Calculated properties

α-quartz SiO2 (P3221), Te on O's site, net spin 2 μB at charge +2 and 1 μB at charge +1, in a metastable form at charge +2 / r2SCAN (remark: one vibration describes it poorly; from an extrapolated curve; such values missed their lab check) / HR factor, q = +2, starting at the q = +1 geometry 36